Within DFT (LDA), HfTi3O8 (C222) (+1.5% uniaxial strain along [100]) is found to have a volume of 11.7 Å³/atom.
AuPdGa2 (Fm-3m) was studied in MACE-MPA-0 (machine-learned potential), where its volume equals 16.4 Å³/atom.
Within PET-MAD-S 1.6 (machine-learned potential), ZrMoCN (R3m) (remark: without LO-TO splitting) is found to have a highest zone-center phonon of 618 cm-1.
Sn2NS (P4/mmm) was studied in DFT (PBEsol) (remark: without LO-TO splitting), where its highest zone-center phonon equals 214 cm-1.
Mn2P3O10 (P21/m) was studied in PBE+U, where its computed gap between filled and empty bands at the mesh's k-points, which can be wider than the band gap (0 if under 0.1 eV) equals 0.19 eV.
ordered Ga0.25Al0.75N (P3m1) (+0.8% uniaxial strain parallel to [0001]) was studied in PET-MAD-S 1.6+D3(BJ) (machine-learned potential), where its energy relative to the unstrained cell equals 0.683 meV/atom and its uniaxial stress, positive in tension equals 2.650 GPa.
ordered Hf0.5Ti0.5S2 (P21/m) was studied in DFT (r2SCAN), where its volume equals 19.0 Å³/atom.
wurtzite AlN (-2% uniaxial strain parallel to [0001]) was studied in DFT (PBE), where its electron effective mass equals 0.30 m_e.